When diffusion of the Sc vacancy along the coincidence interface of Al3Sc(111) with Si-terminated 3C-SiC(111) (matched at 4:13 surface cells, rotated by 13.9°, SiC strained by 4.1% and 4.1%) is calculated with PBEsol (remark: the same calculation in r2SCAN missed its lab check; an idealized interface), the migration energy along [101̄] is 2.20 eV, the migration energy along [1̄21̄] is 2.20 eV, the excess migration barrier over bulk for the easiest direction is -1.32 eV and the migration barrier in the easiest direction minus the bulk's, plus the segregation energy is -1.73 eV.